Simulation summary

When a single zirconium adatom at the B-type step edge, with its triangular microfacet, on iridium (111) is calculated with transition-state theory on PBEsol with r2SCAN+rVV10's prefactor (remark: the same calculation in r2SCAN+rVV10 missed its lab check on barriers), the periphery-diffusion hopping rate per path along the foot of the step at 25 °C is 1000 s⁻¹, the periphery-diffusion hopping rate per path along the foot of the step at 100 °C is 73000 s⁻¹, the periphery-diffusion hopping rate per path along the foot of the step at 250 °C is 9.6e+06 s⁻¹ and the periphery-diffusion hopping rate per path along the foot of the step at 400 °C is 1.4e+08 s⁻¹.